DFT results

* a Si dangling bond (backed by two Si and one O) near the interface of HfO2 on Si(001), 0.6 Å into the Si from interface 2, the lower (001) face of Si against HfO2, total charge 0, reaction: Si-H → bare Si + H on a nearby anion: HISS (remark: one path at one site in one model; the same calculation in HSE06 missed its lab check) ΔE‡ (forward) 1.76 eV, reverse activation energy 0.25 eV, ΔE = E_final − E_initial 1.51 eV
* near-interface Si-O bond (regular, non-defective) in the SiO2/Si0.75Ge0.25(001) stack, Si0.75Ge0.25 strained to Si, 0.8 Å into the amorphous SiO2 from interface 1, total charge 0, reaction: Si-O + HF → Si-F + H-O: r²SCAN+rVV10 (remark: one path at one site in one model; not checked against measurements) ΔE‡ (forward) 1.72 eV, reverse activation energy 0.40 eV, ΔE = E_final − E_initial 1.32 eV
* O vacancy near the interface of SiO2 on Si0.5Ge0.5(001) at the in-plane lattice constant of Si, 2.0 Å into the amorphous SiO2 from interface 1, total charge +1, reaction: among the atoms of Si-H-Si, a step that breaks Si-H and forms Si-Si and O-H: hybrid DFT (HSE06) (remark: one path at one site in one model; a more direct path may be much lower; not checked against measurements) ΔE‡ (forward) 2.70 eV